First-principles data

| Formula | Space group | System | Method | Remark | Result |
|---|---|---|---|---|---|
| a-InGaZnO4 | - | Ga atom (bonded to 5 O; 3.41 Å from the defect) at interstitial H (charge -1; as H on metal; nearest metals Zn at 1.6 Å, Zn at 1.8 Å, In at 2.7 Å, In at 2.7 Å and Zn at 3.2 Å) | r²SCAN | such values missed their lab check; a learned potential made the glass; usually not the lowest form at this charge; includes a lasting rearrangement of the glass; the sign means little, as η is near 1 | ⁷¹Ga C_Q 8.1 MHz; quadrupole asymmetry parameter η 1 |
| bare Ru(0001) | - | tricarbonyl(2,3-dimethylbutadiene)ruthenium adsorbed on a full inhibitor layer of trimethoxy(propyl)silane (bound by Si(nPr)(OMe)3 → SiC6H15O3* + ½ H2; 1.9 per nm²), 1.57 nm² cell | r²SCAN+rVV10 | - | shortest distance from the molecule's O to an inhibitor's H 2.42 Å; z(Ru, precursor) − z(top heavy atom, undisturbed layer) 1.6 Å; Bader net charge of the adsorbate -0.02 e |
| a Si dangling bond (backed by one Ge, one O and one Si) with added F near the interface of HfO2/SiO2 on Si0.5Ge0.5(001) strained to Si | - | 0.6 Å into the Si0.5Ge0.5 from interface 1, the upper (001) face of Si0.5Ge0.5 against SiO2 | HSE | one site in one model; shallow levels aren't counted; a lower structure may be missing | stable charge state across the Si0.5Ge0.5 band gap 0.00 e |
| 4H-SiC | P63mc | Re on C's site, on the 2a site with 4 Si neighbours at a mean 1.89 Å, in the growth that favours it most, with chemical potentials relative to the elements of -0.12 eV for Re and 0 eV for C | r²SCAN with HSE06 band edges | not converged with the cell's size; not checked against measurements | E_f(q = +2, EF = E_VBM) 5.60 eV; E_f(q = +1, EF = E_VBM) 6.50 eV; E_f(q = 0, EF = E_VBM) 8.43 eV; E_f(q = -1, EF = E_VBM) 10.96 eV; midgap formation energy 8.07 eV |
| atomic Cl on NH2/NH3-covered AlN(0001) (NH2 on 75% and NH3 on 25% of top Al atoms) | - | coverage of 1.00 nm⁻² | r²SCAN+rVV10 | the slab has an unscreened polarization field | total Bader charge summed over the adsorbate atoms, net of nuclear charge -0.50 e; adsorption-induced vacuum level shift 1.28 eV; adsorbate spin magnetic moment from Hirshfeld partitioning (absolute value) 0.42 μ_B |
| V_O in a-In-Ga-Zn-O (In:Ga:Zn = 3:1:1) | - | S1 (168-atom structural model) | r²SCAN + transition-state theory | a learned potential made the glass; not checked against measurements | log10 of the defect diffusion coefficient in cm²/s for charge state +2 at 100 °C -17.7; log10 of the defect diffusion coefficient in cm²/s for charge state +2 at 200 °C -14.1; log10 of the defect diffusion coefficient in cm²/s for charge state +2 at 300 °C -11.8; log10 of the defect diffusion coefficient in cm²/s for charge state +2 at 400 °C -10.1 |
| clean (111) surface of copper | - | reaction HfCp(OMe)3 → Hf(C5H5)(OMe)2* + OMe* (HfCp(OMe)3 = (cyclopentadienyl)trimethoxohafnium), 0.88 nm² supercell | r²SCAN+rVV10 | crowded by its periodic images | Bader charge of the reacting Cu atom at the transition state 0.21 e; Bader charge of the reacting Hf atom at the transition state 2.31 e; Bader charge of the reacting O atom at the transition state -1.18 e |
| hydroxylated monoclinic ZrO2(-111), with 4.5 bridging OH per nm² | - | acetylacetone (enol) adsorbed, 1.33 nm² cell | transition-state theory on HSE06-D3(BJ)//r²SCAN+rVV10 | not checked against measurements | molecular desorption activation energy from the local Arrhenius slope at 250 °C 1.15 eV; log10(k_des/s⁻¹) for molecular desorption at 150 °C 4.8; log10(k_des/s⁻¹) for molecular desorption at 250 °C 7.4; log10(k_des/s⁻¹) for molecular desorption at 350 °C 9.2; log10(k_des/s⁻¹) for molecular desorption at 450 °C 10.4 |
| amorphous In-Ga-Zn-O (In:Ga:Zn = 3:1:2) | - | In atom (bonded to 4 O at 1.99 to 2.05 Å), quenched sample no. 5, free of defects | r²SCAN with semicore states | such values missed their lab check, which had only other elements; a learned potential made the glass | C_Q (e²qQ/h) of ¹¹⁵In 158 MHz |
| indium zinc oxide (amorphous, 1 In per 2 Zn) | - | O atom (bonded to 1 In and 3 Zn; 3.56 Å from the defect) at interstitial H (charge +1; as a hydroxyl; nearest metals Zn at 2.4 Å, Zn at 2.6 Å, Zn at 2.6 Å, In at 2.7 Å and In at 2.8 Å) | r²SCAN | such values missed their lab check; a learned potential made the glass | ¹⁷O quadrupole coupling C_Q (eQV_zz/h) 2.07 MHz; quadrupole asymmetry parameter η 0.56 |
| c-Si (Fd-3m) at a substitutional Al doping level of 7.7×10²⁰ cm⁻³ (atomic fraction 1.56%) | - | periodic dopants in charge state q = 0, undoped lattice parameters from r2SCAN, w/o SOC | HSE06 on r²SCAN geometries | not checked against measurements | hole–dopant scattering potential (rms matrix element × cell volume) for states 0.58 Å⁻¹ apart and 0.29 eV from the band edge 81 eV Å³ |
| bare silver (111) facet | - | etch step XeF2(g) → F (on 3 Ag) + XeF (on 2 Ag) (XeF2 breaking its Xe-F bond), 1.15 nm² surface cell | r²SCAN+rVV10 | not checked against measurements | ΔE_rxn (separated reactants → product) -1.93 eV |
| an isolated pair of neutral Zr and Rh atoms | - | lowest electronic state found, relative to the separate atoms | scalar-relativistic ωB97M-V | not checked against measurements | two-body interaction energy at 0.3 Å separation 10689.2 eV; two-body interaction energy at 0.35 Å separation 7288.3 eV; two-body interaction energy at 0.4 Å separation 5146.0 eV; two-body interaction energy at 0.45 Å separation 3611.4 eV; two-body interaction energy at 0.5 Å separation 2609.2 eV; two-body interaction energy at 0.6 Å separation 1475.0 eV |
| SiO2(101) surface in the α-cristobalite phase with a silanol number of 4.9 OH/nm² (single silanols) | - | etch step (*O)3Si(CH3) + HF(g) → (*O)3SiF + CH4(g) (HF replacing CH3), 1.63 nm² surface cell | rev-vdW-DF2//r²SCAN+rVV10 | not checked against measurements | E_ads = E(surface + reactant) − E(surface) − E(reactant) -0.57 eV; energy of reaction for infinitely separated reactants and products -1.26 eV; reaction energy ΔE at the most favourable site found (isolated reactants to isolated products) -1.37 eV; adsorbed product complex energy with respect to the isolated reactants -1.34 eV; desorption energy of the gas-phase product 0.07 eV |
| C_N substitutional defect at the 180° DW on (10-10) in wz-AlN | - | zigzag IDB* wall, defect charge q = -1, A_wall = 93 Å² per defect, flat-wall switching path | r²SCAN on r²SCAN+rVV10 geometries | not checked against measurements | energy barrier for moving the defect-free domain wall over the same wall area 3.110 eV |
| amorphous Al2O3 with 7.2×10¹⁴ OH/cm² | - | MoOCl4 adsorbed on a full inhibitor layer of acetylacetone (enol) (bound by Hacac + OH* → C5H7O2* + H2O; 3.6 per nm²), less one molecule per cell,, 1.11 nm² supercell | transition-state theory on r²SCAN+rVV10 | not checked against measurements; a better pose may have been missed; one patch of a glass that a learned potential made; the slab has a lower form; with estimated vibrations | molecular desorption activation energy from the local Arrhenius slope at 400 °C 0.61 eV; log10 of the frequency factor for molecular desorption in s⁻¹ at 400 °C 16.6; log10(k_des/s⁻¹) for molecular desorption at 250 °C 10.7; log10(k_des/s⁻¹) for molecular desorption at 400 °C 12.0; log10(k_des/s⁻¹) for molecular desorption at 550 °C 12.8 |
| diffusion of the Co vacancy along the coincidence interface of B20 CoSi(001) with TiN(001) | - | coincidence-site match of 4:9 surface cells, θ = 0°, TiN strain -2.4%, -2.4% | r²SCAN | this method missed its lab check; an idealized interface; the host has moments that may be an artifact; not relaxed in its magnetic state; the saddle's electronic state is unsure; the interface was relaxed in a higher electronic state | minimum migration barrier over directions, relative to the bulk value -1.11 eV; migration barrier in the easiest direction minus the bulk's, plus the segregation energy -1.26 eV |
| a-AlOF | - | reaction Al* + 3 F* + TMEDA(g) → Al vacancy + AlF3(TMEDA)(g) (TMEDA = tetramethylethylenediamine) at a top Al atom (originally bonded to 4 F and 2 O), rebuilt surface, 1.39 nm² simulation cell | HSE06-D3(BJ)//r²SCAN+rVV10 | not checked against measurements; one site of one small amorphous model | overall reaction energy per atom removed 3.16 eV |
| CsCl-type LiAg | Pm-3m, #221 | relaxed using the r2SCAN functional | LAK + Boltzmann transport with a constant mean free path | not checked against measurements | Δρ⊥/ρ0 (orbital, averaged over three axes, Bλ = 100 T·nm) 0.78 %; Δρ⊥/ρ0 (orbital, averaged over three axes, Bλ = 1000 T·nm) 25 %; longitudinal orbital MR (three-axis average, field × mean free path = 100 T nm) 0.090 %; longitudinal orbital MR (three-axis average, field × mean free path = 1000 T nm) 1.2 % |
| bare Pt(111) | - | reaction Mo(PhEt)2 → Mo(PhEt)* + PhEt* (Mo(PhEt)2 = bis(ethylbenzene)molybdenum), 1.07 nm² cell | RPBE//r²SCAN+rVV10 | r2SCAN+rVV10 missed its lab check on barriers; a structure isn't fully relaxed; from a constrained structure, not a true saddle; its electronic state is in doubt | saddle-point energy relative to the isolated reactants 0.43 eV |
| Ru-Al compound RuAl | Pm-3m, #221 | Co occupying the Ru site at the (110) glide plane, sheared to the top of the [001] slip barrier, | PBEsol on r²SCAN geometries | not checked against measurements; the reference site may not be converged; this method finds another magnetic state; the straight path's top, though a path that relaxes sideways is lower | E_seg at the site nearest the fault plane, negative for binding 0.303 eV; ΔE_seg (most favorable site near the fault, negative = segregation favored) -0.003 eV |
| polar orthorhombic (Pca21) ZrO2 with Sc on 6.25% of the cation sites and compensating vacancies on 1.56% of the O sites | - | (111) film at +2% biaxial strain, one quasi-random Zr30Sc2O63 cell, uniform polarization reversal with oxygen crossing the cation planes, through Pbcm | r²SCAN | not checked against measurements | ΔEsw (switching barrier) 156.5 meV per formula unit; energy difference between the reversed and initial states at fixed dopant positions -3.1 meV per formula unit; ½ΔP on switching, c-axis component 72.0 μC cm⁻² |
| threefold-coordinated Si with a dangling bond and three Si neighbours near the interface of SiO2 with Si0.75Ge0.25(001) pseudomorphically strained to Si | - | 0.8 Å into the Si0.75Ge0.25 from interface 2, total charge 0, reaction: Si-H → bare Si + H in a nearby bond | r²SCAN + harmonic transition-state theory | one path at one site in one model; only H's modes are counted; no tunnelling; the same calculation in HSE06 missed its lab check | H/D KIE for the forward step at 125 °C 2.0; H/D KIE for the forward step at 400 °C 1.7 |
| isolated system of one neutral nickel atom and one neutral strontium atom | - | lowest electronic state found, relative to the separated-atom limit | scalar-relativistic MP2 | not checked against measurements | two-body interaction energy at 0.35 Å separation 4691.7 eV; two-body interaction energy at 0.4 Å separation 3261.8 eV; two-body interaction energy at 0.45 Å separation 2342.3 eV; two-body interaction energy at 0.5 Å separation 1707.6 eV; two-body interaction energy at 0.6 Å separation 962.5 eV; two-body interaction energy at 0.7 Å separation 540.1 eV |